[r²SCAN] CuZn2F6 [P21/c]: site moments (Cu) = 0.77 μB
[r²SCAN+rVV10] monoclinic K2AgU2Se6 (potassium silver uranium selenide) [#12]: site moments (U) = 1.68 μB
[r²SCAN] tetragonal Hf-Zr-Cu-Zn compound HfZrCuZn [#99]: site moments (Cu) = 0.08 μB
[r²SCAN] tetragonal Mn-Ga compound MnGa [#141]: site moments (Mn) = 3.31 μB, site moments (Ga) = -0.15 μB